First-principles data

According to PBEsol, Rh3Cu3S8 (R-3m) has a bulk elastic modulus of 118 GPa. According to PBEsol, tetragonal iridium nickel silicide (IrNiSi) (P4/nmm) has a bulk elastic modulus of 263 GPa. At the PET-OMat-S (machine-learned potential) level, tetragonal La3GeN (P4/mbm) shows a bulk elastic modulus of 70 GPa. At the SevenNet-0 (machine-learned potential) level, rhombohedral intermetallic Ag5Sn (R32) shows a bulk elastic modulus of 77 GPa.